First-principles data

[r2SCAN+rVV10] amorphous WO3, reaction W-O + H2S → W-SH + H-O of one molecule with one W-O bond, at one 1.94 Å bond picked for a low transition state, with the attacked W bonded to 5 O, and the leaving O to 2 W at an angle of 105° to the bond, with the molecule beside it, before it reacts (remark: a learned potential made the glass; other bonds change too; its cells are open ones, with large voids): Bader charge of the attacked W = 2.99 e, Bader charge of the leaving O = -1.06 e, Bader charge of the molecule's S = 0.02 e, Bader charge of the transferred H = 0.04 e